First-principles data

## uptake of one C₃H₄O₄ molecule by [Hf(C₃H₂O₄)(OH)₂(H₂O)₄](aq) to produce [Hf(C₃H₂O₄)₂(H₂O)₃](aq) with loss of 3 H₂O, ligand, in any protonation state: malonate
PBE0-D3(BJ)/SMD//B3LYP-D4 with 12 explicit outer waters results
remark: not checked against measurements, and ωB97M-V/SMD's mean absolute error on binding constants is 1.8 log units
log10 of the equilibrium constant at 25 °C: 13.2

## L12 scandium trialuminide (space group Pm3̄m), point defect Cd_{Sc}
r2SCAN results
remark: not checked against measurements
isotropic principal value of the elastic dipole (positive if it expands the crystal): 3.2 eV

## gas-phase adduct of ScBr₃ with HI preceding protonolysis to ScBr₂I and HBr, spin-zero state
PW6B95-D3(BJ)//ωB97X-D3(BJ) results
remark: not checked against measurements
enthalpy at 298 K relative to the separated reactants: -57.9 kJ/mol

## a free-standing (101) film of 8 cation layers cut from polar orthorhombic (Pca21) Hf0.5Zr0.5O2, polar axis c, Hf and Zr in alternate planes, with 3 H2O taken up on each face per 37 Å² cell
r2SCAN+rVV10 results
remark: not checked against measurements; it may have no barrier to the lower form; sensitive to the arrangement of H; only metastable
vacuum level at the polarization's positive face minus that at its negative face: -2.86 eV
change in ionisation energy from the bare film (from the bulk band edge, mean of both faces): -0.63 eV